DFT results

## silicon carbide (#216), silicon on the carbon sublattice at the C-core Lomer dislocation, Burgers vector 1/2⟨110⟩, line along ⟨110⟩, glide plane (001), core structure: 5/7 ring, one defect per 12.3 Å of line
r²SCAN results
remark: this method missed its lab check in Si; the crystal between the cell's cores is strongly sheared
binding energy to the dislocation (positive = attractive) at a Fermi level 0.34 eV above the VBM: 2.19 eV
binding energy to the dislocation (positive = attractive) at a Fermi level 1.66 eV above the VBM: 2.19 eV